Simulation summary

Task: estimate the LAK on r²SCAN geometries result for carbon-doped AlP (F-43m) with a dopant concentration of 7.6×10²⁰ atoms/cm³ (3.12% of the phosphorus replaced) (periodically doped with neutral impurities, r2SCAN cell parameters from before doping, excluding SOC) (remark: not checked against measurements).
Answer: impurity scattering potential for holes (rms matrix element times cell volume) at q = 0.57 Å⁻¹ and 0.15 eV from the valence band edge 34 eV Å³

Task: estimate the TASK on r²SCAN+rVV10 geometries result for HfS2, P-3m1 phase, with 1.04% of S replaced by N (3.1 × 10^20 cm^-3) (neutral dopants periodically arranged in the layered bulk, cell fixed to the undoped r2SCAN+rVV10 one, spin-orbit interaction omitted) (remark: not checked against measurements).
Answer: impurity scattering potential for holes (rms matrix element times cell volume) at q = 0.50 Å⁻¹ and 0.02 eV from the valence band edge 18 eV Å³

Q: What does TASK on r²SCAN geometries give for Mg-doped BAs (F-43m, 3.12% of B sites substituted, 1.1×10²¹ cm⁻³) (periodically doped with neutral impurities, r2SCAN cell parameters from before doping, excluding SOC) (remark: not checked against measurements)?
A: The impurity scattering potential for holes (rms matrix element times cell volume) at q = 0.66 Å⁻¹ and 0.48 eV from the valence band edge is 140 eV Å³.

Task: estimate the r2SCAN result for heavily magnesium-doped GaAlAs2 (P-4m2) with 12.5% aluminum-site substitution (1.4×10²¹ cm⁻³) (atomically ordered alloy, neutral dopants on a regular lattice, r2SCAN cell of the dopant-free crystal, SOC off) (remark: not checked against measurements).
Answer: impurity scattering potential for holes (rms matrix element times cell volume) at q = 0.78 Å⁻¹ and 0.23 eV from the valence band edge 66 eV Å³

Task: estimate the TASK on r²SCAN geometries result for C-doped GaP (F-43m, 6.25% of P sites substituted, 1.5×10²¹ cm⁻³) (periodically doped with neutral impurities, r2SCAN cell parameters from before doping, excluding SOC) (remark: not checked against measurements).
Answer: impurity scattering potential for holes (rms matrix element times cell volume) at q = 0.81 Å⁻¹ and 0.29 eV from the valence band edge 8 eV Å³